Simulation summary

Formula  Space group  Method  Formation energy [eV per atom]
Cu$_{2}$MgS$_{2}$  #164  HSE  -0.78